Calculated properties

[MS-B86bl] Ni6 Ru1 Zn1 [P4/mmm], neutral vacancy on the Ni sublattice (next to 8 Ni and 4 Zn), 32-atom supercell, elemental reference states (remark: doubtful: it includes the strain energy of another functional's geometry): defect formation energy = 1.29 eV